Simulation summary

When SrO (Fm-3m) is measured, the density is 5.1 g/cm³ (rock-salt) and the cohesive energy is 5.2 eV per atom (atomization enthalpy at 298 K, from measured heats, thermochemical cycle). According to r2SCAN, B1 SrO has a crystal density of 5.01 g/cm^3, an energy above the convex hull of competing phases of -830 meV/atom and a cohesive energy of 5.29 eV atom⁻¹.

At the r2SCAN level, trigonal Ni<sub>2</sub>Al<sub>2</sub>Si [P3m1] shows a crystal density of 5.13 g/cm^3, an energy above the convex hull of competing phases of -12 meV/atom, a cohesive energy of 4.83 eV atom⁻¹ and a D(E<sub>F</sub>) of 0.19 per eV per atom.

At the r2SCAN+rVV10 level, hexagonal ScPdAs [P6<sub>3</sub>mc] shows a crystal density of 7.15 g/cm^3, a cohesive energy of 5.05 eV atom⁻¹ and a D(E<sub>F</sub>) of 0.04 per eV per atom.

At the r2SCAN level, orthorhombic TaPtSi [Pnma] shows a crystal density of 14.84 g/cm^3, an energy above the convex hull of competing phases of -34 meV/atom, a cohesive energy of 6.86 eV atom⁻¹ and a D(E<sub>F</sub>) of 0.48 per eV per atom.

At the optB86b-vdW level, monoclinic Zr<sub>4</sub>ICl<sub>3</sub> [Pm] shows a crystal density of 5.07 g/cm^3, an energy above the convex hull of competing phases of 22 meV/atom and a D(E<sub>F</sub>) of 0.17 per eV per atom.

According to r2SCAN, monoclinic MgHgP<sub>2</sub>O<sub>7</sub> [C2] has a crystal density of 5.16 g/cm^3 and a cohesive energy of 4.86 eV atom⁻¹.

According to r2SCAN, tetragonal AuTl [P4/nmm] has a crystal density of 13.00 g/cm^3, an energy above the convex hull of competing phases of 64 meV/atom, a cohesive energy of 2.74 eV atom⁻¹ and a D(E<sub>F</sub>) of 0.42 per eV per atom.

In the lab, TlF (Pbcm) shows a density of 8.23 g/cm³ (277 K). According to vdW-DF-cx, orthorhombic TlF [Pbcm] has a crystal density of 8.81 g/cm^3 and an energy above the convex hull of competing phases of -197 meV/atom.

As measured, Y2S3 (P21/m) has a cohesive energy of 5.91 eV per atom (heats of formation). As measured, Y2S3 (monoclinic, P21/m) has a density of 3.87 g/cm³ (theoretical density). According to r2SCAN+rVV10, Y2S3 [R-3c] has a crystal density of 3.62 g/cm^3, an energy above the convex hull of competing phases of 31 meV/atom and a cohesive energy of 5.98 eV atom⁻¹.

According to r2SCAN, orthorhombic Ba<sub>2</sub>PtH<sub>6</sub> [Cmce] has a crystal density of 6.07 g/cm^3, an energy above the convex hull of competing phases of -21 meV/atom and a cohesive energy of 3.31 eV atom⁻¹.

At the r2SCAN+rVV10 level, Pb2BrF3 [P-3m1] shows a crystal density of 8.08 g/cm^3, an energy above the convex hull of competing phases of 37 meV/atom and a cohesive energy of 3.90 eV atom⁻¹.

At the PBE level, tetragonal AcRu<sub>2</sub>Si<sub>2</sub> [I4/mmm] shows a crystal density of 8.48 g/cm^3, an energy above the convex hull of competing phases of -140 meV/atom, a cohesive energy of 6.08 eV atom⁻¹ and a D(E<sub>F</sub>) of 0.35 per eV per atom.

At the r2SCAN level, Rb5GdO4 [Pmmn] shows a crystal density of 4.24 g/cm^3, an energy above the convex hull of competing phases of 2 meV/atom and a cohesive energy of 3.69 eV atom⁻¹.

At the r2SCAN level, rhombohedral PbHfO<sub>3</sub> [R3c] shows a crystal density of 10.11 g/cm^3, an energy above the convex hull of competing phases of 18 meV/atom and a cohesive energy of 6.30 eV atom⁻¹.

According to r2SCAN, tetragonal Ac<sub>2</sub>SbTe [P4/mmm] has a crystal density of 7.59 g/cm^3, an energy above the convex hull of competing phases of 9 meV/atom, a cohesive energy of 4.65 eV atom⁻¹ and a D(E<sub>F</sub>) of 0.38 per eV per atom.

At the PBE level, cubic YPb<sub>3</sub> [Pm-3m] shows a crystal density of 10.04 g/cm^3, an energy above the convex hull of competing phases of 4 meV/atom, a cohesive energy of 3.55 eV atom⁻¹ and a D(E<sub>F</sub>) of 0.70 per eV per atom.

According to r2SCAN, orthorhombic Ba<sub>2</sub>PdAu [Pmmn] has a crystal density of 7.44 g/cm^3, an energy above the convex hull of competing phases of -5 meV/atom, a cohesive energy of 3.59 eV atom⁻¹ and a D(E<sub>F</sub>) of 0.58 per eV per atom.

At the r2SCAN+rVV10 level, MgSnI4 [P2/c] shows a crystal density of 4.76 g/cm^3, an energy above the convex hull of competing phases of 11 meV/atom and a cohesive energy of 2.71 eV atom⁻¹.

At the r2SCAN+D4 level, AlOI [Pca21] shows a crystal density of 4.12 g/cm^3 and an energy above the convex hull of competing phases of 82 meV/atom.

At the r2SCAN level, tetragonal CsNa<sub>2</sub>BN<sub>2</sub> [I4/mmm] shows a crystal density of 3.63 g/cm^3 and a cohesive energy of 3.74 eV atom⁻¹.

According to r2SCAN+rVV10, orthorhombic CaLa<sub>2</sub>Pt<sub>2</sub> [Cmmm] has a crystal density of 8.28 g/cm^3, an energy above the convex hull of competing phases of 35 meV/atom, a cohesive energy of 5.55 eV atom⁻¹ and a D(E<sub>F</sub>) of 0.85 per eV per atom.

At the r2SCAN+rVV10 level, rhombohedral K<sub>3</sub>LuI<sub>6</sub> [R-3] shows a crystal density of 3.88 g/cm^3, an energy above the convex hull of competing phases of 26 meV/atom and a cohesive energy of 3.21 eV atom⁻¹.

According to BEEF-vdW, tetragonal LuCuGa<sub>3</sub> [I4mm] has a crystal density of 8.25 g/cm^3 and a D(E<sub>F</sub>) of 0.18 per eV per atom.

At the r2SCAN level, rhombohedral NaHgF<sub>3</sub> [R3c] shows a crystal density of 6.34 g/cm^3, an energy above the convex hull of competing phases of 14 meV/atom and a cohesive energy of 2.97 eV atom⁻¹.